First-principles data

According to HSE06 hybrid DFT, a slab model of the (100) surface of Pd2SrSb2 (t ≈ 14 Å, outermost Pd atoms replaced with Cu) has an electronic density of states near the Fermi level (within about 0.2 eV) of 0.322 states/eV per atom.

According to MACE-MPA-0 (machine-learned potential), Nb2Mo3 [R-3m] has an enthalpy of formation of -0.11 eV/atom.

According to DFT (PBEsol), a (001)-oriented surface of indium(III) phosphide (InP) [P4_2/mnm, No. 136] (film thickness 10.4 Å) has an electron affinity (EA) of 4.39 eV. In experiments on InP (zinc blende, F-43m), the electron affinity is 4.38 eV (300 K).

According to TM, a neutral native Ge interstitial (Ge_i) in ordered Ge0.5Si0.5NbSb [P-4m2, No. 115] (supercell size: 24 atoms, reference: pure elements) (remark: doubtful: it includes the strain energy of another functional's geometry) has an E_form of 4.30 eV.

At the WC level, substitutional Ni on the Cu site (Ni_Cu) in Cu2Co5Ru [P-6m2, No. 187] (with 25% nickel) shows an electronic density of states near the Fermi level (within about 0.4 eV) of 1.035 states/eV per atom, a spin polarisation in the vicinity of the Fermi level of -34.50 %, a total spin magnetic moment of the cell of 16.24 μ_B and a highest spin moment of any atom of 1.637 μ_B.

At the r2SCAN meta-GGA level, a neutral C-site vacancy (V_C) (next to 3 Nb and 3 Ti) in Nb2WTi2C5 [R3m, No. 160] (40 atoms/cell) shows an avg. 1NN radial relaxation around the defect (+ outward, − inward) of 0.079 Å and a max. displacement of host atoms of 0.131 Å.

According to SG4, a (110)-oriented surface of BiSn6Ni [C2/m, No. 12] (film thickness 17.1 Å) has an electron work function of 4.07 eV.

According to rVV10, a neutral Fe-site vacancy (V_Fe) in ordered FeS0.5Se0.5 [P4mm, No. 99] (supercell size: 32 atoms, reference: pure elements) (remark: doubtful) has an E_form of 0.35 eV.

At the r2SCAN meta-GGA level, substitutional Hf on the Zr site (Hf_Zr) in PdPtZr6 [Pm-3, No. 200] (1/24 substitution) shows a lattice parameter a of 5.455 Å, an average distance from the impurity site to the 14 nearest atoms of 3.159 Å and a ΔV/V (per-atom volumes) of -0.180 %.

According to MACE-MPA-0 (machine-learned potential), V5SeS3 [Cm, No. 8] has a maximum zone-centre vibrational frequency of the computational cell of 291.3 cm-1 and an excess enthalpy over a mechanical mixture of I4/m V5Se4 and I4/m V5S4 of 7.891 meV atom⁻¹.

According to HSE06 hybrid DFT, ordered Mg0.25Zn0.75S0.25Se0.75 [P3m1, No. 156] has a V/N of 23.1 Å3/atom.

At the SCAN+rVV10 level, substitutional Pt on the Mo site (Pt_Mo) in gamma-molybdenum monocarbide [P-6m2, No. 187] (1/18 substitution) (remark: doubtful: it includes the strain energy of another functional's geometry) shows a ΔE_sub of 2.77 eV.

According to HSE06 hybrid DFT, a neutral Nb-on-P antisite defect (Nb_P) (site 2 of 5) in Nb3Ta3AsP5 [P1, No. 1] (supercell size: 48 atoms, reference: pure elements) (remark: doubtful: it includes the strain energy of another functional's geometry) has an E_form of 4.95 eV.

At the r²SCAN+D4 level, a two-dimensional structure of InSb3STe5 [Cm, No. 8] (1-layer slab) shows a theoretical band gap of 0.58 eV.

According to HSE06 hybrid DFT, substitutional Co on the Cu site (Co_Cu) in chalcopyrite CuBS2 (1/8 substitution) has a theoretical E_gap (HOMO-LUMO) of 1.688 eV, a total spin magnetic moment of the cell of 2 μ_B and a highest spin moment of any atom of 1.817 μ_B.

According to TM, the (100) surface of KAgSe [P4/nmm] (4.4 Å film) has an ionization potential of 2.59 eV.